Task: estimate the DFT-HSE06 result for Sn substituting for Pb (site 3 of 4) in MgPb7Se8 in P-1 (1 in 14).
Answer: calculated maximum bandgap in the neighbourhood of the Fermi energy 0.857 eV and calculated occupied-unoccupied gap 0.857 eV

Q: What does MGGAC give for a Sr-for-Ba substitution (SrBa) in scheelite-type barium molybdate (x_Sr = 25%)?
A: The calculated maximum bandgap in the neighbourhood of the Fermi energy is 4.751 eV and the calculated occupied-unoccupied gap is 4.751 eV.
In the lab, undoped BaMoO4 (scheelite, I41/a) shows an optical gap of 4.47 eV (powder, ball-milled 30 min at 850 rpm, crystallite size 27 nm, UV-Vis absorption).

Q: What does DFT-HSE06 give for As substituting for Te in PbCdSeTe in R3m (1 in 7)?
A: The calculated maximum bandgap in the neighbourhood of the Fermi energy is 1.801 eV and the calculated occupied-unoccupied gap is 0.000 eV.

Task: estimate the DFT-r2SCAN result for Fe substituting for V in TiVO4 in Pca21 (1 in 8) (remark: doubtful: the cells may differ in a second way, such as a distortion that only some of them made, so their differences needn't come from the stated change).
Answer: calculated maximum bandgap in the neighbourhood of the Fermi energy 0.905 eV and calculated occupied-unoccupied gap 0.355 eV

Q: What does DFT-HSE06 give for a neutral Te vacancy (VTe) (site 3 of 3) in a sheet of bismuth telluride (30 atoms/cell)?
A: The calculated maximum bandgap in the neighbourhood of the Fermi energy is 1.081 eV and the calculated occupied-unoccupied gap is 1.081 eV.

Task: estimate the DFT-HSE06 result for a W-for-Ge substitution (WGe) (6-fold site) in gamma-germanium nitride in #227 (1 out of 24).
Answer: calculated maximum bandgap in the neighbourhood of the Fermi energy 1.202 eV, calculated occupied-unoccupied gap 0.876 eV, net magnetic moment of the simulation cell (spin only) 2 Bohr magnetons and max. atomic spin moment ms 1.468 Bohr magnetons

Task: estimate the GW (G0W0 from PBEsol) result for RbKAuP in #38.
Answer: calculated maximum bandgap in the neighbourhood of the Fermi energy 1.338 eV and calculated occupied-unoccupied gap 1.338 eV

Task: estimate the DFT-HSE06 result for a neutral N vacancy (VN) in MgLaNO in #26 (32 atoms/cell).
Answer: calculated maximum bandgap in the neighbourhood of the Fermi energy 0.905 eV, calculated occupied-unoccupied gap 0.905 eV, net magnetic moment of the simulation cell (spin only) 1 Bohr magnetons and max. atomic spin moment ms 0.035 Bohr magnetons

Q: What does r2SCAN+rVV10 give for Cd7Se5Te2 in #119?
A: The calculated maximum bandgap in the neighbourhood of the Fermi energy is 0.828 eV and the calculated occupied-unoccupied gap is 0.828 eV.

Task: estimate the rVV10 result for an As-for-P substitution (AsP) in yavapaiite-type BaHfP2O8 (1 out of 6).
Answer: calculated maximum bandgap in the neighbourhood of the Fermi energy 4.750 eV and calculated occupied-unoccupied gap 4.750 eV

Task: estimate the DFT-HSE06 result for InAl6P4As3 in #160.
Answer: calculated maximum bandgap in the neighbourhood of the Fermi energy 1.878 eV and calculated occupied-unoccupied gap 1.878 eV

Q: What does r2SCAN0 give for a Pb-for-Ni substitution (PbNi) in trirutile-type nickel tantalate (1 out of 4)?
A: The calculated maximum bandgap in the neighbourhood of the Fermi energy is 3.154 eV, the calculated occupied-unoccupied gap is 3.154 eV, the net magnetic moment of the simulation cell (spin only) is 6 Bohr magnetons and the max. atomic spin moment ms is 1.804 Bohr magnetons.